DFT results

With rev-vdW-DF2, we obtain for the reaction Rh(CH2CHCHCH2)(Cp)* → Rh(Cp)* + CH2CHCHCH2* on Rh(111) precovered with 1.9 (Cp) per nm² (lateral cell area: 1.57 nm²) (remark: the barrier may be too high, as the path starts above the reactants' lowest state; DFT didn't follow the whole path) a stretched Rh-C bond length in the TS geometry (bond breaking) of 2.09 Å, a magnitude of the imaginary frequency at the transition state in the rigid-slab approximation of 68 cm-1, a net QTAIM charge on the adsorbate in the transition state of -0.19 e and a ΔZPE‡ (forward) of -0.08 eV.